First-principles data

DFT-PBEsol predicts that the (11-20) Ir3Zn surface (space group P-6m2) (4.1 Å thick film) has a calculated band gap of 0.00 eV. DFT-PBEsol predicts that NbMoPd4 (space group Pmmm) has a calculated band gap of 0.00 eV. DFT (r2SCAN) predicts that SrBiO3 (space group R3) has a calculated band gap of 2.05 eV. hybrid DFT (HSE06) gives a film with its surfaces parallel to the (110) planes of Ir2Co2NiAl5 (approximately 8 Å in thickness, {101}-oriented in the parent tetragonal frame, silicon in place of the outermost aluminum) a calculated band gap of 0.00 eV. hybrid DFT (HSE06) predicts that the (10-10) surface of Zr6ZnSb2 (space group P-62m) (6.6 Å film) has a calculated band gap of 0.00 eV. DFT (r2SCAN) predicts that the (10-10) surface of BaLa2Se3 (space group P-3m1) (7.5 Å film) has a calculated band gap of 0.00 eV. HISS+SOC gives a film with its surfaces parallel to the (10-10) planes of YRhZn (thickness t ≈ 12 Å (ordered-cell indices), Ir substitution at the outermost Rh sites) a calculated band gap of 0.00 eV. DFT (r2SCAN) gives the (110) surface of AuCu2Zn (space group Pmm2) (6.5 Å film) a calculated band gap of 0.00 eV. DFT (LDA) gives the (100) Ir2Si surface (space group Pnma) (5.3 Å thick film) a calculated band gap of 0.00 eV. hybrid DFT (HSE06) gives Ru4Rh3 (space group P63/m) a calculated band gap of 0.00 eV. HSE12 gives the (10-10) surface of Ta2RuFe3 (space group P63/mmc) (4.1 Å film) a calculated band gap of 0.00 eV. HSE06+D3 gives a freestanding sheet of Li2SeI6 (space group R-3) (number of layers: 1) a calculated band gap of 2.65 eV.